harmonic transition-state theory on optB88-vdW//rev-vdW-DF2 predicts that the reaction SiH2I2* → SiH2I* + I* on Ni/Si-terminated NiSi(111) precovered with 5.2 I per nm² (1.16 nm² cell) (remark: the same calculation in rev-vdW-DF2 missed its lab check on clean surfaces' barriers; it may split as it lands; the surface itself rearranges) has a 200 °C forward rate constant, log10(k/s⁻¹) of -5.4, a 300 °C forward rate constant, log10(k/s⁻¹) of -2.3 and a 400 °C forward rate constant, log10(k/s⁻¹) of -0.2.
harmonic transition-state theory on rev-vdW-DF2 gives the elementary step AlH3* + NiCl2* → AlH3Cl* + NiCl* on Al-terminated Ni2Al3(10-11) (remark: this method missed its lab check on barriers) a log10 of the forward rate constant in s⁻¹ at 200 °C, per site at unit coverages of 6.9, a log10 of the forward rate constant in s⁻¹ at 300 °C, per site at unit coverages of 8.0, a log10 of the forward rate constant in s⁻¹ at 400 °C, per site at unit coverages of 8.7 and a log10(k_rev/s⁻¹) at 300 °C, per site at unit coverages of 8.0.
harmonic transition-state theory on r²SCAN+rVV10//rev-vdW-DF2 gives the breakup of surface-bound CCC into adsorbed C2 and a C adatom on the (10-15) face of ruthenium already carrying 14.8 oxygen atoms per square nanometer (1.35 nm² cell) (remark: the same calculation in rev-vdW-DF2 missed its lab check on clean surfaces' barriers; the surface itself rearranges; the layer rearranges into a higher form than its reference, and a lower one may exist; the search may have missed a lower arrangement of the layer; only an estimate, as no saddle converged) a 200 °C forward rate constant, log10(k/s⁻¹) of 7.7, a 300 °C forward rate constant, log10(k/s⁻¹) of 8.7, a 400 °C forward rate constant, log10(k/s⁻¹) of 9.4 and a log10(k_rev/s⁻¹) at 300 °C, per site at unit coverages of 2.2.
harmonic transition-state theory on rev-vdW-DF2 gives the reaction Al(CH3)2Cl* → Al(CH3)2* + Cl* on Al/Co-terminated CoAl(110) precovered with 6.6 CH3 per nm² (0.91 nm² cell) (remark: this method missed its lab check on clean surfaces' barriers; the layer rearranges into a higher form than its reference, and a lower one may exist; an adsorbed state may be short-lived; the barrier may be too high, as the path starts above the reactants' lowest state; the saddle has no imaginary mode on a rigid slab) a 200 °C forward rate constant, log10(k/s⁻¹) of 3.9, a 300 °C forward rate constant, log10(k/s⁻¹) of 5.4, a 400 °C forward rate constant, log10(k/s⁻¹) of 6.5 and a log10(k_rev/s⁻¹) at 300 °C, per site at unit coverages of 5.7.
harmonic transition-state theory on optB88-vdW//rev-vdW-DF2 gives the reaction MoO2(acac)2* + H* → MoO2(acac)* + Hacac* on Mo(321) (Hacac: acetylacetone (enol), acac: acetylacetonate) (remark: the same calculation in rev-vdW-DF2 missed its lab check on barriers; a lower path, on which other bonds change too, may exist; the barrier may be far too high, as the path may not begin at the reactant's lowest pose; only an estimate, as no saddle converged) a log10 of the forward rate constant in s⁻¹ at 200 °C, per site at unit coverages of -7.3, a log10 of the forward rate constant in s⁻¹ at 300 °C, per site at unit coverages of -3.7, a log10 of the forward rate constant in s⁻¹ at 400 °C, per site at unit coverages of -1.1 and a log10(k_rev/s⁻¹) at 300 °C, per site at unit coverages of -6.1.
harmonic transition-state theory on RPBE//rev-vdW-DF2 gives the reaction CHCHCHCCH* + O* → CHCCHCHC* + OH* on Cu(111) a log10 of the forward rate constant in s⁻¹ at 200 °C, per site at unit coverages of 3.5, a log10 of the forward rate constant in s⁻¹ at 300 °C, per site at unit coverages of 5.2, a log10 of the forward rate constant in s⁻¹ at 400 °C, per site at unit coverages of 6.3 and a log10(k_rev/s⁻¹) at 300 °C, per site at unit coverages of 4.5.
harmonic transition-state theory on r²SCAN+rVV10//rev-vdW-DF2 predicts that the elementary step Al(N(CH3)2)I* → AlI* + N(CH3)2* on Al-terminated D0_23 ZrAl3(110) (remark: the same calculation in rev-vdW-DF2 missed its lab check on barriers) has a 200 °C forward rate constant, log10(k/s⁻¹) of 3.0, a 300 °C forward rate constant, log10(k/s⁻¹) of 4.8, a 400 °C forward rate constant, log10(k/s⁻¹) of 6.1 and a log10(k_rev/s⁻¹) at 300 °C, per site at unit coverages of 5.6.
harmonic transition-state theory on r²SCAN+rVV10//rev-vdW-DF2 gives B–H bond cleavage in adsorbed BH on Pt(111), leaving B* and H* (remark: the same calculation in rev-vdW-DF2 missed its lab check on barriers) a 200 °C forward rate constant, log10(k/s⁻¹) of 9.3, a 300 °C forward rate constant, log10(k/s⁻¹) of 9.9, a 400 °C forward rate constant, log10(k/s⁻¹) of 10.4 and a log10(k_rev/s⁻¹) at 300 °C, per site at unit coverages of 10.5.
harmonic transition-state theory on optB88-vdW//rev-vdW-DF2 predicts that the reaction Ni(tmeda)Cl2* → Ni(CH3N(CH3)CH2CHN(CH3)CH3)Cl2* + H* on Ni(111) (tmeda: tetramethylethylenediamine) (remark: the same calculation in rev-vdW-DF2 missed its lab check on barriers; the barrier may be far too high, as the path may not begin at the reactant's lowest pose; it probably has a faster way to split; only an estimate, as no saddle converged) has a 200 °C forward rate constant, log10(k/s⁻¹) of -2.9, a 300 °C forward rate constant, log10(k/s⁻¹) of -0.2, a 400 °C forward rate constant, log10(k/s⁻¹) of 1.7, a log10(k_rev/s⁻¹) at 300 °C, per site at unit coverages of -6.2 and a log10 of the reactive sticking probability at 300 °C of 0.0.
harmonic transition-state theory on optB88-vdW//rev-vdW-DF2 predicts that H2* ⟶ 2 H* on Mo5Si3(110) with Si termination (remark: the same calculation in rev-vdW-DF2 missed its lab check on barriers; the path may rise further; probably too high; only an estimate, as no saddle converged) has a 200 °C forward rate constant, log10(k/s⁻¹) of 10.5, a 300 °C forward rate constant, log10(k/s⁻¹) of 10.8, a 400 °C forward rate constant, log10(k/s⁻¹) of 11.0, a log10(k_rev/s⁻¹) at 300 °C, per site at unit coverages of 6.0 and a log10 of the reactive sticking probability at 300 °C of -0.5.
harmonic transition-state theory on optB88-vdW//rev-vdW-DF2 gives CH2NH* → CH2N* + H*, Al/Cu-terminated θ-CuAl2(101) (remark: the same calculation in rev-vdW-DF2 missed its lab check on barriers) a 200 °C forward rate constant, log10(k/s⁻¹) of 2.0, a 300 °C forward rate constant, log10(k/s⁻¹) of 4.0, a 400 °C forward rate constant, log10(k/s⁻¹) of 5.4, a log10(k_rev/s⁻¹) at 300 °C, per site at unit coverages of 2.8 and a log10 of the reactive sticking probability at 300 °C of -0.1.
harmonic transition-state theory on r²SCAN+rVV10//rev-vdW-DF2 predicts that CHCHCCHCHCHO* + O* -> CHCHCCHCHCO* + OH* on Rh (100) (remark: the same calculation in rev-vdW-DF2 missed its lab check on barriers) has a log10 of the forward rate constant in s⁻¹ at 200 °C, per site at unit coverages of -0.1, a log10 of the forward rate constant in s⁻¹ at 300 °C, per site at unit coverages of 2.2, a log10 of the forward rate constant in s⁻¹ at 400 °C, per site at unit coverages of 3.8 and a log10(k_rev/s⁻¹) at 300 °C, per site at unit coverages of -1.2.